[DD-RSH-CAM] 2H-WS2 [P63/mmc, no. 194], F at an interstitial site: nearest-neighbor F-S distance (charge state +1) = 1.56 Å, nearest-neighbor F-S distance (charge state -1) = 2.46 Å
[DFT-HSE06] 2H-MoS2, F at an interstitial site: nearest-neighbor F-S distance (charge state +1) = 1.56 Å
[DD-RSH-CAM] zinc-blende CdS, F at an interstitial site: nearest-neighbor F-S distance (charge state +1) = 1.62 Å, nearest-neighbor F-Cd distance (charge state -1) = 2.35 Å